Crystal & System & Theory & Remark & Result \\
\hline
aminated monoclinic HfO2(001), with 3.8 bridging NH2 and 3.8 bridging OH per nm² & reaction N-H* + HfCl4 → N-HfCl3* + HCl, 1.06 nm² cell, gas at 10 Pa & transition-state theory on ωB97M-V//r²SCAN+rVV10 & r2SCAN+rVV10 missed its lab check on sticking probabilities; the slab has a lower form; with estimated vibrations & log10(net TOF / s⁻¹) at 150 °C, without competing reactions -4.1; log10(net TOF / s⁻¹) at 250 °C, without competing reactions -0.9; log10(net TOF / s⁻¹) at 350 °C, without competing reactions 1.2; log10(net TOF / s⁻¹) at 450 °C, without competing reactions 2.8 \\
pristine W(110) & reaction [C4H9S]* + Mo(C6H6)2 → [C4H9S]Mo(C6H6)* + C6H6 at a full inhibitor layer of butanethiol (bound by BuSH → C4H9S* + ½ H2; 6.1 per nm²), A = 1.48 nm², P = 10 Pa & transition-state theory on r²SCAN+rVV10 & not checked against measurements; a structure isn't fully relaxed; from a constrained structure, not a true saddle; the final products' energy is unknown; with estimated vibrations & log10(net TOF / s⁻¹) at 150 °C, without competing reactions -100.8; log10(net TOF / s⁻¹) at 250 °C, without competing reactions -81.7; log10(net TOF / s⁻¹) at 350 °C, without competing reactions -68.6 \\
TiN(111), with a full layer of O in the places of the next N, and H on one O in three, carrying the product of Ru(chd)(CO)3 → Ru(chd)(CO)2* + CO & reaction Ru(chd)(CO)2* + H2 → RuH(chd)(CO)2* + H* (with that H on an atom that held the fragment), A = 0.93 nm², P = 10 Pa & transition-state theory on optB88-vdW//r²SCAN+rVV10 & not checked against measurements; other bonds change too; the product can fall back, so it assumes a further step that takes 1 s; with estimated vibrations & log10(net TOF / s⁻¹) at 150 °C, without competing reactions -17.2; log10(net TOF / s⁻¹) at 250 °C, without competing reactions -16.0; log10(net TOF / s⁻¹) at 350 °C, without competing reactions -15.1; log10(net TOF / s⁻¹) at 450 °C, without competing reactions -14.6 \\
pristine Ru(0001) & reaction Ru(tmm)(CO)3 → C7H5O3Ru* + H* (by C-H scission; Ru(tmm)(CO)3 = tricarbonyl(trimethylenemethane)ruthenium) at a full inhibitor layer of pinacolborane (bound by HBpin → BC6H12O2* + ½ H2; 2.5 per nm²), A = 1.57 nm², P = 10 Pa & transition-state theory on r²SCAN+rVV10 & not checked against measurements; assumes that the H is carried off; from a constrained structure, not a true saddle; the inhibitors move aside, over an unknown barrier; the top may be a constrained point on the way into the layer; with estimated vibrations & log10(net TOF / s⁻¹) at 150 °C, without competing reactions -16.3; log10(net TOF / s⁻¹) at 250 °C, without competing reactions -13.5; log10(net TOF / s⁻¹) at 350 °C, without competing reactions -11.6 \\
bare Co(0001) & reaction Ru(tmm)(CO)3 → Ru(tmm)(CO)2* + CO* (Ru(tmm)(CO)3 = tricarbonyl(trimethylenemethane)ruthenium) at a full inhibitor layer of butylphosphonic acid (bound by BuPO3H2 → PC4H10O3* + ½ H2; 5.4 per nm²), 1.47 nm² cell, gas at 10 Pa & transition-state theory on optB88-vdW//r²SCAN+rVV10 & not checked against measurements; a surface atom is drawn up, over an unknown barrier; from a constrained structure, not a true saddle; the final products' energy is unknown; with estimated vibrations & log10(net TOF / s⁻¹) at 150 °C, without competing reactions -47.3; log10(net TOF / s⁻¹) at 250 °C, without competing reactions -38.5; log10(net TOF / s⁻¹) at 350 °C, without competing reactions -32.5 \\
Si(100)-(2×1), with one H on each dimer atom, carrying the product of Si-H* + MoO2Cl2 → Si-MoO2Cl* + HCl (with one of its O inserted into a bond of the surface) & reaction MoOCl(μ-O)* + H2 → MoHCl(OH)(μ-O)*, A = 1.18 nm², P = 10 Pa & transition-state theory on HSE06-D3(BJ)//r²SCAN+rVV10 & not checked against measurements; a barrierless path may exist; a spin crossing wasn't calculated; a structure isn't fully relaxed; its electronic state is in doubt; the path runs on past a lower product; the path was followed in a higher electronic state; the precursor's own reaction is doubtful; the product can fall back, so it assumes a further step that takes 1 s & log10(net TOF / s⁻¹) at 150 °C, without competing reactions -7.5; log10(net TOF / s⁻¹) at 250 °C, without competing reactions -7.2; log10(net TOF / s⁻¹) at 350 °C, without competing reactions -7.6; log10(net TOF / s⁻¹) at 450 °C, without competing reactions -7.9 \\
non-crystalline Si$_3$N$_4$ with 4.3 surface NH$_2$ and 4.3 surface NH per square nanometer & reaction N-H* + Ru(tmm)(CO)3 → N-Ru(CO)3(tmm·H)* (Ru(tmm)(CO)3 = tricarbonyl(trimethylenemethane)ruthenium) at a full inhibitor layer of octylphosphonic acid (bound by OctPO3H2 + NH2* → PC8H18O3* + NH3; 4.3 per nm²), less one molecule per cell,, A = 1.16 nm², P = 10 Pa & transition-state theory on rev-vdW-DF2//r²SCAN+rVV10 & not checked against measurements; a lower path may exist; energies may be too low, as the slab itself rearranged; from a constrained structure, not a true saddle; its edge-sharing tetrahedra may be unusually reactive; one patch of a glass that a learned potential made; the final products' energy is unknown; the reference layer relaxed to a lower form; the slab has a lower form; with estimated vibrations & log10(net TOF / s⁻¹) at 150 °C, without competing reactions -64.3; log10(net TOF / s⁻¹) at 250 °C, without competing reactions -52.1; log10(net TOF / s⁻¹) at 350 °C, without competing reactions -43.8 \\
amorphous SiO$_2$ surface with an OH density of 4.1 nm⁻² & reaction [C4H12NSi]* + RuCpEt(CO)2 → [C4H12NSi]Ru(C5H5)Et(CO)* + CO (RuCpEt(CO)2 = dicarbonyl(cyclopentadienyl)(ethyl)ruthenium) at a full inhibitor layer of bis(dimethylamino)dimethylsilane (bound by SiMe2(NMe2)2 + H* → SiC4H12N* + C2H7N; 2.1 per nm²), A = 1.45 nm², P = 10 Pa & transition-state theory on HSE06-D3(BJ)//r²SCAN+rVV10 & not checked against measurements; from a constrained structure, not a true saddle; one patch of a glass that a learned potential made; the slab has a lower form; with estimated vibrations & log10(net TOF / s⁻¹) at 150 °C, without competing reactions -24.5; log10(net TOF / s⁻¹) at 250 °C, without competing reactions -20.0; log10(net TOF / s⁻¹) at 350 °C, without competing reactions -17.0 \\
amorphous MoO$_3$ with 4.1 OH/nm² (model of the native oxide on Mo) & reaction Ru(EtCp)2 → C14H17Ru* + H* (by C-H scission; Ru(EtCp)2 = bis(ethylcyclopentadienyl)ruthenium) at a full inhibitor layer of butylphosphonic acid (bound by BuPO3H2 + OH* → PC4H10O3* + H2O; 3.4 per nm²), A = 1.46 nm², P = 10 Pa & transition-state theory on r²SCAN+rVV10 & not checked against measurements; a structure isn't fully relaxed; from a constrained structure, not a true saddle; one patch of a glass that a learned potential made; the product can fall back, so it assumes a further step that takes 1 s; with estimated vibrations & log10(net TOF / s⁻¹) at 150 °C, without competing reactions -21.1; log10(net TOF / s⁻¹) at 250 °C, without competing reactions -17.3 \\
pristine Cu(111) & reaction Ru(EtCp)(dmpd) → C14H19Ru* + H* (by C-H scission; Ru(EtCp)(dmpd) = (2,4-dimethylpentadienyl)(ethylcyclopentadienyl)ruthenium) at a full inhibitor layer of aniline (bound by aniline → C6H6N* + ½ H2; 5.4 per nm²), less one molecule per cell,, A = 1.48 nm², P = 10 Pa & transition-state theory on optB88-vdW//r²SCAN+rVV10 & not checked against measurements; a structure isn't fully relaxed; a surface atom is drawn up, over an unknown barrier; from a constrained structure, not a true saddle; the final products' energy is unknown; with estimated vibrations & log10(net TOF / s⁻¹) at 150 °C, without competing reactions -26.7; log10(net TOF / s⁻¹) at 250 °C, without competing reactions -21.8; log10(net TOF / s⁻¹) at 350 °C, without competing reactions -18.4 \\
pristine Pt(111) & reaction Ru(tmm)(CO)3 → C7H5O3Ru* + H* (by C-H scission; Ru(tmm)(CO)3 = tricarbonyl(trimethylenemethane)ruthenium) at a full inhibitor layer of butylphosphonic acid (bound by BuPO3H2 → PC4H10O3* + ½ H2; 4.8 per nm²), A = 1.67 nm², P = 10 Pa & transition-state theory on r²SCAN+rVV10 & not checked against measurements; from a constrained structure, not a true saddle; the final products' energy is unknown; with estimated vibrations & log10(net TOF / s⁻¹) at 150 °C, without competing reactions -59.5; log10(net TOF / s⁻¹) at 250 °C, without competing reactions -48.5; log10(net TOF / s⁻¹) at 350 °C, without competing reactions -41.0 \\
disordered RuO$_2$ adlayer on Ru(0001) with surface OH coverage of 3.8 per nm² (model of native RuOx on Ru) & reaction HfCp(OMe)3 → Hf(OMe)3* + C5H5* (HfCp(OMe)3 = (cyclopentadienyl)trimethoxohafnium), A = 1.57 nm², P = 10 Pa & transition-state theory on optB88-vdW//r²SCAN+rVV10 & r2SCAN+rVV10 missed its lab check on sticking probabilities; a lower path may exist; includes a change of the surface's moments; includes a rearrangement of the surface; its electronic state is in doubt; one patch of a glass that a learned potential made; the product can fall back, so it assumes a further step that takes 1 s; with estimated vibrations & log10(net TOF / s⁻¹) at 150 °C, without competing reactions -5.9; log10(net TOF / s⁻¹) at 250 °C, without competing reactions -2.4; log10(net TOF / s⁻¹) at 350 °C, without competing reactions -1.4; log10(net TOF / s⁻¹) at 450 °C, without competing reactions -3.7 \\